According to GGA-PBEsol, an Ag-for-Cd substitution (AgCd) in As$_{3}$Cd$_{2}$CsMg$_{2}$ in Pmmm (1 in 8) has a substitution energy E$_{sub}$ of 0.73 eV. According to MACE-MPA-0 (machine-learned potential), Mg substituting for Zn in Ba2ZnSi3 in Fmmm (1 in 4) has a substitution energy E$_{sub}$ of 0.36 eV. According to r2SCAN meta-GGA, a Ti-for-Nb substitution (TiNb) (next to 2 Au and 12 Nb) in Au$_{2}$Nb$_{3}$ in I4/mmm (1 in 15) has a substitution energy E$_{sub}$ of 0.17 eV. At the HSE06 hybrid DFT level, a Ga-for-Si substitution (GaSi) (site 1 of 2) in Hf$_{2}$MoPtSi$_{2}$ in Pmc2$_{1}$ (1 in 8) shows a substitution energy E$_{sub}$ of 0.77 eV. At the r²SCAN+D3(BJ)-ATM level, Hg substituting for In (6-fold site) in Sr2In in P31m (1 in 9) shows a substitution energy E$_{sub}$ of 0.01 eV. At the r²SCAN+SOC level, a Ca-for-Mg substitution (CaMg) in AgAuMg$_{2}$ in P4/mmm (1 in 16) shows a substitution energy E$_{sub}$ of 0.13 eV. According to HSE06 hybrid DFT, an Au-for-Ti substitution (AuTi) in AlCTi$_{3}$ in C2/m (1 in 21) has a substitution energy E$_{sub}$ of 2.28 eV. At the PET-OMAD-S (machine-learned potential) level, a Zr-for-La substitution (ZrLa) in As$_{2}$IrLaPd in P4/nmm (1 in 8) shows a substitution energy E$_{sub}$ of 2.11 eV. At the DFT-LDA level, a Bi-for-Se substitution (BiSe) in Ag$_{2}$GaInSe$_{2}$Te$_{2}$ in C2 (1 in 8) (remark: doubtful: it includes the strain energy of another functional's geometry) shows a substitution energy E$_{sub}$ of 1.56 eV. According to BEEF-vdW, Ag substituting for Cu in Sr3Au4Cu2 in C2/m (1 in 6) (remark: doubtful: it includes the strain energy of another functional's geometry) has a substitution energy E$_{sub}$ of -0.11 eV. At the AM05 level, a Mn-for-Mo substitution (MnMo) in cubic perovskite BaMoO$_{3}$ (1 in 8) (remark: doubtful: it includes the strain energy of another functional's geometry) shows a substitution energy E$_{sub}$ of 1.10 eV. According to r2SCAN meta-GGA, an Y-for-Hf substitution (YHf) in half-Heusler AsHfRh in F$\bar{4}$3m (1 in 8) has a substitution energy E$_{sub}$ of 0.17 eV. According to HSE06 hybrid DFT, Hf substituting for Ti in TiVAl2 in P4/mmm (1 in 9) has a substitution energy E$_{sub}$ of 0.43 eV. At the DFT-LDA level, Bi substituting for Ge (4-fold site) in Sr2MgRh4Ge3 in C222 (1 in 9) (remark: doubtful: it includes the strain energy of another functional's geometry) shows a substitution energy E$_{sub}$ of 0.69 eV. According to r²SCAN+rVV10, an In-for-Pb substitution (InPb) in F$_{6}$MgPb in R$\bar{3}$ (1 in 4) has a substitution energy E$_{sub}$ of 0.75 eV. According to PET-OMat-S (machine-learned potential), a Ga-for-In substitution (GaIn) in InPd$_{2}$Th$_{2}$ in P4/mbm (1 in 6) has a substitution energy E$_{sub}$ of 0.12 eV.